{"compound": "Be3PbS2Se2", "space_group": "R3m", "method": "PET-OMat-S (machine-learned potential)", "formation energy [eV/atom]": -0.69}
{"compound": "RbMnAlF6", "space_group": "Imma", "method": "PBE+U", "formation energy [eV/atom]": -3.45}
{"compound": "Sb2Ga2PAs3", "space_group": "Cm", "method": "PBEsol", "formation energy [eV/atom]": -0.06}
{"compound": "D022 hafnium trialuminide", "method": "PBEsol", "formation energy [eV/atom]": -0.40}
{"compound": "Ag2ZnSnS4 (silver zinc tin sulfide)", "space_group": "I-42m", "method": "PBE", "formation energy [eV/atom]": -0.37}
{"compound": "KScHf2O6", "space_group": "P4/mmm", "method": "PBE", "formation energy [eV/atom]": -2.98}
{"compound": "HfMoS5", "space_group": "I4mm", "method": "LAK", "remark": "doubtful: it includes the strain energy of another functional's geometry", "formation energy [eV/atom]": -0.58}
{"compound": "Ca3Fe6NiB2", "space_group": "R-3m", "method": "PBE", "formation energy [eV/atom]": -0.02}